First-principles data

DFT (r2SCAN) run on BaO6SeW (P3) finished: hole mass (harmonic mean over directions) = 9.064 m_e, shear modulus (Hill average) = 17.43 GPa, Young's modulus (Hill average) = 46.76 GPa, elastic constant C11 = 86.22 GPa, elastic constant C12 = 60.59 GPa
DFT (PBEsol) run on AsI2Mg4P (P2/m) finished: transverse speed of sound in a polycrystal = 2.488 km/s, elastic Debye temperature = 286.5 K
hybrid DFT (HSE06) run on Cl5LiSn2 (P1) finished: volume = 29.8 Å³ per atom
rMS-RPBEl run on MoPt3 (I4/mmm) finished: density of states within about 0.2 eV of the Fermi level = 0.741 states/eV per atom, mean Fermi velocity = 4.420 10⁵ m/s
DFT (PBEsol) run on ordered CdSe0.4Te0.6 (R3m) (remark: without LO-TO splitting) finished: highest zone-center phonon = 186 cm⁻¹
DD-RSH-CAM run on ordered Ga0.5Al0.5As (P3m1), (0001) plane strained biaxially by +1.5%, remaining dimensions unchanged finished: calculated band gap = 1.36 eV
DFT (PBEsol) run on Ba2CF2N2 (P-3m1) finished: shear modulus (Hill average) = 10.76 GPa, Young's modulus (Hill average) = 30.34 GPa, elastic constant C11 = 83.11 GPa, elastic constant C12 = 40.11 GPa, elastic constant C13 = 42.97 GPa
HSE06+D3(BJ) run on PtS3Se3Ti2 (P3m1), using the Sn2PtS3Se3 cell parameters finished: calculated band gap = 0.47 eV
DFT (r2SCAN) run on Al7As2P2Sb3 (R3m) finished: calculated band gap = 0.79 eV
SG4 run on AlBaCuSi2 (I-4m2) finished: volume = 19.1 Å³ per atom
DFT (LDA) run on ordered Sc0.5In0.5YN2 (Cm) finished: electron effective mass = 0.37 electron masses
DFT (PBEsol) run on K2LiIrCl6 (I4/m) finished: density = 3.577 g/cm³, mean distance to the nearest neighbour = 2.519 Å, lattice constant a = 6.658 Å, lattice constant c = 10.27 Å, mean distance from the K site to its 12 nearest neighbours = 3.448 Å
r2SCAN+D3(BJ)-ATM run on AuF6O2 (P-1) finished: magnetic moment = 0.11 μB per atom
DFT (r2SCAN) run on Hf3N4 (R-3m) finished: density = 11.80 g/cm³, mean distance to the nearest neighbour = 2.123 Å, lattice constant a = 3.386 Å, lattice constant c = 25.14 Å, shortest distance from Hf to another atom = 2.024 Å; vs experiment: Hf3N4 (cubic (c-Hf3N4), I-43d): density = 13.06 g/cm³
DFT (PBEsol) run on ordered K2S0.5Se0.5 (P4/mmm) finished: electron effective mass = 0.33 electron masses
r2SCAN+rVV10 run on AlAs4BGaIn (Pm) finished: electron effective mass = 0.21 electron masses
PBEsol+D3(BJ)-ATM run on BaN2Sn (I-42d) finished: electron effective mass = 0.29 electron masses
hybrid DFT (HSE06) run on Au3Ba2Si (Pmm2) finished: volume = 28.2 Å³ per atom
hybrid DFT (HSE06) run on Pd2Cd5Ag (Cmmm) (remark: without LO-TO splitting) finished: highest zone-center phonon = 166 cm⁻¹
DFT (r2SCAN) run on zinc-blende AlAs (F-43m), +3.6% shear strain between [001] and [110] finished: energy relative to the unstrained cell = 5.418 meV/atom, shear stress = 2.110 GPa
DFT (PBEsol) run on ordered Hf0.5Zr1.5Pd3Ag (I4mm) finished: formation energy = -0.66 eV per atom
LDA+U+SOC run on MgLu3O (Pm-3m) finished: density of states within about 0.2 eV of the Fermi level = 0.579 states/eV per atom
WC run on Au4PdY (R3m) (remark: doubtful: it includes the strain energy of another functional's geometry) finished: formation energy = -0.54 eV per atom
DFT (PBEsol) run on LaO4Sb (I41/a) finished: electron effective mass = 0.46 electron masses